PET-MAD-S 1.6 (machine-learned potential) gives Li2TaNbO6 (R-3) (+3% uniaxial strain along [11-20]) a cell volume per atom of 10.7 A^3/atom.